Simulation summary

| formula | symmetry | case | theory | distance from the K atom to its nearest neighbour, S (charge +2) [Å] | displacement of the K atom from the lattice site (charge +2) [Å] | distance from the K atom to its nearest neighbour, S (charge +1) [Å] | displacement of the K atom from the lattice site (charge +1) [Å] | distance from the K atom to its nearest neighbour, S (charge -1) [Å] | displacement of the K atom from the lattice site (charge -1) [Å] |
|---|---|---|---|---|---|---|---|---|---|
| cubic CdS | F-43m | K-on-Cd substitution | DD-RSH-CAM | 2.89 | 1.33 | 2.86 | 1.56 | 2.82 | 0.22 |